| Compound | Space group | System | Theory | Result |
|---|---|---|---|---|
| trigonal TaNb₂WCo₈ | P3m1 | Nb-site Zr (ZrNb) (next to 12 Co, 1 Nb and 3 W), 1 out of 6 | GGA-PBEsol | ΔE_sub -0.2 eV |
| (112̄0) rhombohedral Ba₂PtNi surface | R3m | thickness t = 6.5 Å | MACE-MPA-0 (machine-learned potential) | specific surface energy 0.4 J/m² |